First-principles data

Q: What does r2SCAN give for AlAs (-1% biaxial strain parallel to (111))?
A: The lattice parameter along the a axis is 5.650 Å, the theoretical density is 3.754 g cm⁻³, the mean NN distance is 2.443 Å, the shortest As–neighbor distance in the first coordination shell is 2.443 Å, the maximum first-shell bond length around arsenic is 2.456 Å and the (111) out-of-plane strain is 0.492 %.
When unstrained AlAs (zincblende, F-43m) is measured, a = 5.661 Å (298 K) and the density is 3.7 g/cm³ (298 K).

Q: What does r2SCAN+D3(BJ) give for SiP in No. 166?
A: The lattice parameter along the a axis is 3.516 Å, the c-axis lattice parameter is 22.61 Å, the theoretical density is 2.430 g cm⁻³, the mean NN distance is 2.255 Å and the shortest interatomic distance involving Si is 2.255 Å.
Experiment gives SiP (Cmc21) a density of 2.4 g/cm³ (powder).